First-principles data

C$_{5}$Hf$_{4}$V (I4/mmm, no. 139) / MACE-MPA-0 (machine-learned potential) / elastic constant C44 154.8 GPa / Poisson's ratio (Hill average) 0.221 / longitudinal speed of sound in a polycrystal 6.677 km/s / transverse speed of sound in a polycrystal 3.994 km/s / elastic Debye temperature 575.3 K
F$_{7}$Mn$_{2}$Na (Cmmm, no. 65) / r²SCAN / largest spin moment on one atom 3.760 μB
CoFe$_{3}$Te$_{4}$ (P$\bar{4}$m2, no. 115), -1.5% biaxial strain in the (001) plane / rev-vdW-DF2 / strain normal to the (001) plane 1.321 %
zinc-blende boron antimonide / GGA-PBEsol / static dielectric constant 12
CrGeO$_{3}$ (R$\bar{3}$, no. 148) / LDA / largest spin moment on one atom 2.262 μB
Mg3In2O5F2 (I4/mmm) / SevenNet-l3i5 (machine-learned potential) / bulk modulus 122 GPa
MoO$_{9}$W$_{2}$ (Cmmm, no. 65), +3% uniaxial strain along [001] / r²SCAN / longest distance from Mo to its first shell of neighbours 1.954 Å / mean transverse strain -0.208 %
BInN$_{2}$ (P$\bar{6}$m2, no. 187), on the lattice of GaBN2 / r2SCAN+rVV10 / density of states within about 0.2 eV of the Fermi level 0.302 states/eV per atom / mean Fermi velocity 2.987 10⁵ m/s